Computed values

isolated neutral Cu–Sn diatomic system, most stable electronic state found; scalar-relativistic r2SCAN; energy of the next electron configuration found above the lowest at 0.3 Å separation 0.46 eV; energy of the next electron configuration found above the lowest at 0.8 Å separation 0.05 eV; energy of the next electron configuration found above the lowest at 0.9 Å separation 0.45 eV; energy of the next electron configuration found above the lowest at 1 Å separation 0.35 eV; energy of the next electron configuration found above the lowest at 1.1 Å separation 0.65 eV; energy of the next electron configuration found above the lowest at 1.4 Å separation 0.63 eV
an isolated pair of neutral Kr and Pt atoms, lowest electronic state found; scalar-relativistic r2SCAN; energy of the next electron configuration found above the lowest at 2.6 Å separation 0.01 eV
isolated neutral S–Rh diatomic system, most stable electronic state found; scalar-relativistic r2SCAN; energy of the next electron configuration found above the lowest at 2 Å separation 0.21 eV
isolated neutral Ca–Cd diatomic system, most stable electronic state found; scalar-relativistic r2SCAN; energy of the next electron configuration found above the lowest at 1.6 Å separation 0.26 eV; energy of the next electron configuration found above the lowest at 1.8 Å separation 0.01 eV; energy of the next electron configuration found above the lowest at 2 Å separation 0.28 eV; energy of the next electron configuration found above the lowest at 2.2 Å separation 0.47 eV; energy of the next electron configuration found above the lowest at 2.4 Å separation 0.22 eV; energy of the next electron configuration found above the lowest at 2.6 Å separation 0.04 eV
isolated neutral Fe–Co diatomic system, most stable electronic state found; scalar-relativistic r2SCAN; energy of the next electron configuration found above the lowest at 1.5 Å separation 0.47 eV; energy of the next electron configuration found above the lowest at 1.6 Å separation 0.77 eV; energy of the next electron configuration found above the lowest at 1.8 Å separation 0.24 eV; energy of the next electron configuration found above the lowest at 2 Å separation 0.16 eV
isolated neutral La–Au diatomic system, most stable electronic state found; scalar-relativistic r2SCAN; energy of the next electron configuration found above the lowest at 1.8 Å separation 0.11 eV; energy of the next electron configuration found above the lowest at 2 Å separation 0.16 eV; energy of the next electron configuration found above the lowest at 2.2 Å separation 0.01 eV; energy of the next electron configuration found above the lowest at 2.4 Å separation 0.16 eV
isolated neutral Se–Sb diatomic system, most stable electronic state found; scalar-relativistic r2SCAN; energy of the next electron configuration found above the lowest at 0.8 Å separation 0.36 eV; energy of the next electron configuration found above the lowest at 0.9 Å separation 0.94 eV
isolated neutral Sb–Ir diatomic system, most stable electronic state found; scalar-relativistic r2SCAN; energy of the next electron configuration found above the lowest at 1.1 Å separation 0.90 eV; energy of the next electron configuration found above the lowest at 1.2 Å separation 0.89 eV; energy of the next electron configuration found above the lowest at 1.3 Å separation 0.16 eV; energy of the next electron configuration found above the lowest at 1.4 Å separation 0.13 eV; energy of the next electron configuration found above the lowest at 2 Å separation 0.56 eV; energy of the next electron configuration found above the lowest at 2.2 Å separation 0.09 eV
isolated neutral Na–Ti diatomic system, most stable electronic state found; scalar-relativistic r2SCAN; energy of the next electron configuration found above the lowest at 0.125 Å separation 0.64 eV; energy of the next electron configuration found above the lowest at 0.15 Å separation 0.06 eV; energy of the next electron configuration found above the lowest at 0.2 Å separation 0.48 eV; energy of the next electron configuration found above the lowest at 0.25 Å separation 0.11 eV; energy of the next electron configuration found above the lowest at 0.3 Å separation 0.30 eV; energy of the next electron configuration found above the lowest at 0.35 Å separation 0.63 eV
isolated neutral Rb–Ta diatomic system, most stable electronic state found; scalar-relativistic r2SCAN; energy of the next electron configuration found above the lowest at 1.8 Å separation 0.81 eV; energy of the next electron configuration found above the lowest at 2 Å separation 0.31 eV; energy of the next electron configuration found above the lowest at 2.2 Å separation 0.05 eV; energy of the next electron configuration found above the lowest at 2.4 Å separation 0.13 eV; energy of the next electron configuration found above the lowest at 2.6 Å separation 0.22 eV; energy of the next electron configuration found above the lowest at 2.8 Å separation 0.25 eV
an isolated pair of neutral P and Bi atoms, lowest electronic state found; scalar-relativistic r2SCAN; energy of the next electron configuration found above the lowest at 0.3 Å separation 0.02 eV; energy of the next electron configuration found above the lowest at 0.35 Å separation 0.54 eV; energy of the next electron configuration found above the lowest at 0.45 Å separation 0.49 eV; energy of the next electron configuration found above the lowest at 0.5 Å separation 0.09 eV; energy of the next electron configuration found above the lowest at 0.6 Å separation 0.29 eV
an isolated pair of neutral Ne and Na atoms, lowest electronic state found; scalar-relativistic r2SCAN; energy of the next electron configuration found above the lowest at 0.1 Å separation 0.13 eV; energy of the next electron configuration found above the lowest at 0.125 Å separation 0.70 eV; energy of the next electron configuration found above the lowest at 0.25 Å separation 0.35 eV; energy of the next electron configuration found above the lowest at 0.4 Å separation 0.64 eV; energy of the next electron configuration found above the lowest at 0.45 Å separation 0.31 eV; energy of the next electron configuration found above the lowest at 0.6 Å separation 0.56 eV